Computed values

[LDA] CaRhZn(010) surface [Pnma], 8.7 Å film (remark: doubtful: it includes the strain energy of another functional's geometry): specific surface energy = 1.43 J m-2
[EAM (force field)] Zr4CoNi [Cmme]: G_VRH = 36.49 GPa, Hill Young's modulus EH = 99.87 GPa, highest Γ-point phonon frequency of the simulation cell = 266.4 cm^-1, Hill-averaged Poisson ratio = 0.368, longitudinal sound speed in the polycrystalline material = 4.852 km s⁻¹, polycrystalline transverse sound velocity = 2.216 km s⁻¹
[HSE06] In₅Ga₂As₇ [R3m]: enthalpy of formation = -0.36 eV per atom
[optPBE-vdW] Hf4SnC2Se [P-6m2], (11-20) surface, 6.7 Å film: electronic density of states near the Fermi level (within about 0.2 eV) = 0.602 states/eV per atom
[r²SCANh] KRb3Cu2Au2Cl4Br8 [P-4m2] (remark: doubtful: it includes the strain energy of another functional's geometry): mixing enthalpy with respect to I4/mmm Rb₂CuAuCl₂Br₄ and I4/mmm K₂CuAuCl₂Br₄ = 0.416 meV per atom
[PBEsol] Mg₂In₉Bi [P4/mmm]: electronic density of states near the Fermi level (within about 0.4 eV) = 0.429 states/eV per atom
[HSE06] PdPtAuZn [I4/mmm] (remark: doubtful: it includes the strain energy of another functional's geometry): enthalpy of formation = -0.43 eV per atom
[MS-PBEl] Li₅ReN₄(010) surface [Pmmn], 13.4 Å film: EA = 1.25 eV
[HSE06] Y₂Rh₃PdGa₄ [C222], Zr_Y, 1 in 6: electronic density of states near the Fermi level (within about 0.4 eV) = 0.412 states/eV per atom
[HSE06] Cu2C3S3 [P-1]: incompressibility = 52 GPa
[HSE06] AgMnBr3 [C2/m]: average volume per atom = 28.6 Å³ per atom
[r2SCAN] NiFe₂Se₄(110) surface [C2/m], 9.9 Å film (remark: doubtful): specific surface energy = 0.29 J m-2
[r2SCAN] PtPd₆Ag₂ [C2/m]: unit-cell parameter a = 8.781 angstrom, unit cell dimension b = 3.956 angstrom, c-axis length = 8.394 angstrom, mass density = 12.52 g/cm^3, mean nearest-neighbour distance = 2.764 angstrom, cell angle beta (conventional cell) = 107.3 °
[N12-SX] Hf₅FeSb₂ [C2/c], Mo_Fe, 1 in 4: electronic density of states near the Fermi level (within about 0.4 eV) = 0.586 states/eV per atom
[DD-r²SCANH] Sr₂CaPbTe₄ [P2/m], V_Pb⁰, 32-atom cell: theoretical highest occupied to lowest unoccupied eigenvalue gap = 0.000 eV, total spin moment per cell = 2 μ_B, maximum spin magnetic moment on a single atom = 0.187 μ_B
[EAM (force field)] FePdNi₂Pt [P1]: polycrystalline transverse sound velocity = 1.974 km s⁻¹, Debye temperature (elastic) = 286.4 K